ScB2(0001) deposited on SrN2O6(111) | r²SCAN+rVV10 | d_min (film–substrate) 1.91 Å | interface dipole Δ -1.35 eV
Ba2CaWO6(110)/PbS(100) | r²SCAN+rVV10 with HSE06 band edges | valence band step from PbS to Ba2CaWO6 -3.05 eV | conduction band step from PbS to Ba2CaWO6 0.748 eV
RbBr(110)/CaZrO3(001) | r²SCAN+rVV10 with HSE06 band edges | valence band step from CaZrO3 to RbBr -0.304 eV | conduction band step from CaZrO3 to RbBr -0.577 eV
R-3m KLaO2(10-14) on Fd-3m Si(100) | r²SCAN+rVV10 with HSE06 band edges | valence band step from Si to KLaO2 -3.72 eV | conduction band step from Si to KLaO2 0.299 eV
LaRu2(111) deposited on Sb2Te3(0001) | r²SCAN+rVV10 | d_min (film–substrate) 2.60 Å | interface dipole Δ -1.74 eV
Ti2GaC(0001) deposited on Cu(111) | r²SCAN+rVV10 | ideal work of separation 4.25 J m-2 | d_min (film–substrate) 2.44 Å | Φ(Ti2GaC) − Φ(Cu) -0.101 eV
PtSe2(0001) deposited on hexagonal La(0001) | r²SCAN+rVV10 | ideal work of separation 2.29 J m-2 | d_min (film–substrate) 3.04 Å | Φ(PtSe2) − Φ(La) 1.60 eV
β-(AlxGa1−x)2O3 (x = 0.125)/β-Al0.5In0.25Ga1.25O3 heterostructure on β-Ga2O3(−201) | a dielectric-dependent hybrid with spin–orbit coupling (remark: this method failed a lab check: barrier for holes) | valence band step from β-Al0.5In0.25Ga1.25O3 to β-Al0.25Ga1.75O3 -0.160 eV
ZnIn2Se4(100) deposited on cubic PbTiO3(100) | r²SCAN+rVV10 | ideal work of separation 0.289 J m-2 | d_min (film–substrate) 2.85 Å | interface dipole Δ -0.493 eV
ZnTiO3(0001) deposited on Ge2Sb2Te5(0001) | r²SCAN+rVV10 | ideal work of separation 0.489 J m-2 | d_min (film–substrate) 2.86 Å | interface dipole Δ 0.722 eV
rhombohedral InSe(0001)/Bi2O2Te(101) | r²SCAN+rVV10 with HSE06 band edges | valence band step from Bi2O2Te to InSe -1.31 eV | conduction band step from Bi2O2Te to InSe -0.384 eV
CoSn(0001) deposited on Cu(111) | r²SCAN+rVV10 | ideal work of separation 3.25 J m-2 | d_min (film–substrate) 2.33 Å | Φ(CoSn) − Φ(Cu) -0.188 eV
Mg2GeO4(111)/Rb2Te(111) | r²SCAN+rVV10 with HSE06 band edges | valence band step from Rb2Te to Mg2GeO4 -1.09 eV | conduction band step from Rb2Te to Mg2GeO4 1.64 eV
Mn3FeCo4 (space group P4/mmm, #123) | r2SCAN | volume 11.5 Å3/atom
Al(110)/1L-BiOBr | r²SCAN+rVV10 | unrelaxed work of separation W_sep 0.307 J m-2 | out-of-plane spacing between the 2D layer and the electrode 3.04 Å | work function Φ of the contact 4.00 eV | vacuum level (VL) shift due to the added sheet 0.307 eV
PtSi(011) deposited on BaPd(010) | r²SCAN+rVV10 | ideal work of separation 1.85 J m-2 | d_min (film–substrate) 2.33 Å | Φ(PtSi) − Φ(BaPd) 2.87 eV
Ba2Bi2O5 (space group P2_1/c, #14) | r2SCAN | volume 18.9 Å3/atom
2D heterostructure MgBr2/Bi2Se3 | HSE06 with r²SCAN's spin-orbit shift | computed band gap E_g of Bi2Se3 0.915 eV | computed band gap E_g of MgBr2 5.90 eV
2D heterostructure CaI2/HfSSe | r²SCAN+rVV10 with HSE06 band edges | conduction band step from HfSSe to CaI2 2.36 eV
CdS1−xSex (x = 0.8125)/InP1−xSbx (x = 0.125) heterostructure on GaSb(110) | HSE06 with spin–orbit coupling (remark: this method failed a lab check: barrier for electrons) | conduction band step from CdS0.1875Se0.8125 to InP0.875Sb0.125 -0.0495 eV
Os/AlGaAs2(110) interface | r²SCAN with HSE06 band edges (remark: this method failed a lab check: a barrier's change between two contacts on one III–V crystal; this method failed a lab check: a barrier's change between two nitrides or other such compounds on Si or Ge) | Schottky barrier Φ_n 0.668 eV | Schottky barrier Φ_p 1.07 eV
Ti(11-20)/1L-HfS2 | r²SCAN+rVV10 with HSE06 band edges (remark: the sheet didn't stay whole; this method failed a lab check: a barrier's change between two contacts, against spectra) | Schottky barrier Φ_n 0.645 eV | Schottky barrier Φ_p 1.41 eV
cubic ZnS(100)/Cu3TaS4(100), lattice match 2 | r²SCAN+rVV10 with HSE06 band edges | valence band step from Cu3TaS4 to ZnS 0.331 eV | conduction band step from Cu3TaS4 to ZnS 0.887 eV
PbS(110) deposited on B2O3(01-11) | r²SCAN+rVV10 | ideal work of separation 0.324 J m-2 | d_min (film–substrate) 2.08 Å | interface dipole Δ -0.583 eV
CdTe(110) deposited on CdSiAs2(110) | r²SCAN+rVV10 | ideal work of separation 0.450 J m-2 | d_min (film–substrate) 2.57 Å | interface dipole Δ -0.0722 eV
TlF(100) deposited on GeSb2Te4(0001) | r²SCAN+rVV10 | ideal work of separation 0.292 J m-2 | d_min (film–substrate) 3.78 Å | interface dipole Δ 0.0185 eV
Au(111)/Sr2ZnN2(110) | r²SCAN+rVV10 with HSE06 band edges (remark: this method failed a lab check: a barrier's change between two metals on one substrate) | Schottky barrier Φ_n 0.465 eV | Schottky barrier Φ_p 1.16 eV
BN on Mo0.25W0.75S2 | r²SCAN+rVV10 with HSE06 band edges (remark: this method failed a lab check: barrier for holes) | valence band step from BN to Mo0.25W0.75S2 0.732 eV
Sc2CuAl3 (space group R-3m, #166) | r2SCAN | energy liberated by reaction with solid Al 0.40 eV per Al atom | first-step mass gain due to Al uptake 11.5 %
K2PtCl6(110) deposited on InSb(110) | r²SCAN+rVV10 | ideal work of separation 0.229 J m-2 | d_min (film–substrate) 2.77 Å | interface dipole Δ 0.498 eV
V6Cr5Co (space group Immm, #71) | r²SCAN+rVV10 | density 7.02 g/cm^3 | energy above the lowest-energy combination of other phases 26 meV per atom | cohesive energy 4.47 eV atom⁻¹ | density of states at the Fermi energy 0.61 per eV per atom
BiInO3(010)/AlInAs2(100) [zincblende (110)] | r²SCAN+rVV10 with HSE06 band edges | valence band step from AlInAs2 to BiInO3 -1.85 eV | conduction band step from AlInAs2 to BiInO3 0.588 eV